clean (100) surface of TiN, surface Ti atom (bonded to 5 N, and to Sn of the adsorbate; 0.1 Å below the adsorbate-free surface's top heavy atom) beside reacted Sn(NMe2)4 (split into C6H18N3Sn (on Ti) and C2H6N (on Ti)), surface coverage 0.86 nm⁻² | RPBE ΔSCF on r2SCAN+rVV10 geometries (remark: its lab check passed, but had no case like this; other products may be lower) | titanium 2p3/2 core-electron binding energy shift (ΔCEBE) from the same level in the substrate: -0.06 eV
clean C54 TiSi2(001) surface, surface Ti atom (bonded to 8 Si, and to Cl and Ti of the adsorbate; level with the adsorbate-free surface's top heavy atom; one of 2 alike) beside reacted TiCl4 (split into Cl3Ti (on Si and Ti) and Cl (on Ti)), surface coverage 0.64 nm⁻² | r2SCAN ΔSCF on r2SCAN+rVV10 geometries (remark: its lab check passed, but had no case like this; the thin slab distorts; the surface is metastable, as it has a lower form; other products may be lower) | titanium 2p3/2 core-electron binding energy shift (ΔCEBE) from the same level in the substrate: 0.64 eV | initial-state part of BE(Ti 2p3/2) − BE(substrate Ti 2p3/2): 0.94 eV | relaxation contribution to the Ti 2p3/2 chemical shift with respect to the substrate peak: -0.30 eV